First-principles data

Crystal, Space group, System, Theory, Remark, Result
NiSi2, Fm-3m, "Al randomly substituted for Si, 18% of Si sites, equivalent to 12.1 per 100 total lattice sites", PBEsol, -, typical Al–Al NN distance 2.73 Å; typical shortest Al–Ni distance for each Al atom 2.37 Å; typical shortest Al–Si distance for each Al atom 2.67 Å; typical Ni–Ni NN distance 3.73 Å; typical shortest Ni–Si distance for each Ni atom 2.30 Å; typical Si–Si NN distance 2.68 Å
AlRu, Pm-3m, "site-exchange disorder, degree of long-range order 0.00 on a scale from 0 (random) to 1 (ordered), ferromagnetic initial guess", PBEsol, "a cell changed shape, which a film might not allow; it may no longer have this structure; relaxed without spin", typical Al–Al NN distance 2.63 Å; typical shortest Al–Ru distance for each Al atom 2.53 Å; typical Ru–Ru NN distance 2.64 Å